PBE+D3(BJ) predicts that NbWS₂Se₂ [Pm, No. 6] has a ΔE_f of -0.87 eV per atom.
SCAN gives BaPbSn₂O₆ [P4/mmm, No. 123] (remark: doubtful: it includes the strain energy of another functional's geometry) a ΔE_f of -2.01 eV per atom.
DFT-r2SCAN predicts that KTaO₃ [Pm-3m, No. 221] has a calculated energy gap of 2.53 eV. Measurements on KTaO3 (Pm-3m) find a band gap of 3.6 eV (perovskite).
HSE06+D3(BJ) predicts that an isolated sheet of SnS₂ (180°-twisted bilayer, S-on-S stacking) has a conduction band minimum below the vacuum level of 5.02 eV.